r2SCAN+rVV10 with HSE06 band edges gives Cmc21 Bi2SiO5(110) on Pnma GdScO3(100) (remark: 4f levels left out) a valence-band offset (film minus the substrate) of 0.31 eV.